Formula, Space group, Case, Functional, Remark, Result
cubic aluminum, No. 225, "in tension along [221], other stresses relaxed", DFT-PBEsol, not checked against measurements, engineering tensile strain at peak stress 12.5 %
diamond cubic Si, Fd-3m, "Pt on Si's site next to interstitial H, net spin 1 μB at charge 0 and 0 μB at charge -1", DD-r2SCAN, the spin is unsure; such values missed their lab check, "lattice relaxation energy in charge state 0, starting from the relaxed structure of charge state -1 0.14 eV; S (q = 0, from the q = -1 geometry) 9.2; effective harmonic phonon energy of the q = 0 potential energy curve in the 0/-1 configuration coordinate diagram 15 meV; lattice relaxation energy in charge state -1, starting from the relaxed structure of charge state 0 0.13 eV; S (q = -1, from the q = 0 geometry) 7.4; effective harmonic phonon energy of the q = -1 potential energy curve in the 0/-1 configuration coordinate diagram 18 meV"
amorphous InGaZnO_x (In/Ga/Zn molar ratio 2/1/2), -, "In atom (bonded to 5 O at 2.09 to 2.22 Å), defect-free, quenched sample 1", HSE06 on r2SCAN geometries, "such values missed their lab check, which had only other elements; a learned potential made the glass", indium-115 quadrupolar coupling C_Q 196 MHz
a-Al₂O₃, -, "reaction Al-O + HF → Al-F + H-O of one molecule with one Al-O bond, at one 1.74 Å bond picked as typical, with the attacked Al bonded to 4 O, and the leaving O to 3 Al at angles of 114° and 116° to the bond, in the product", r2SCAN+rVV10, a learned potential made the glass; other bonds change too; the molecule splits at another bond first; the attacked bond doesn't fully break, Bader charge on the attacked Al atom 2.51 e; Bader charge on the leaving O atom -1.52 e; AIM charge on the fluorine atom from the reactant molecule -0.88 e; AIM charge on the hydrogen atom being transferred 0.63 e